## cubic ScAl (space group Pm-3m), dissolved Cu, rich limits set by the pure elements or spontaneous vacancies, ignoring other compounds
PBEsol on r2SCAN geometries results
remark: the same calculation in r2SCAN missed its lab check; may not be converged with the cell's size; this route is in doubt
equilibrium Ea for Sc-vacancy-assisted diffusion from the ground-state site, Sc-rich: 4.21 eV
equilibrium Ea for Sc-vacancy-assisted diffusion from the ground-state site, Al-rich: 1.94 eV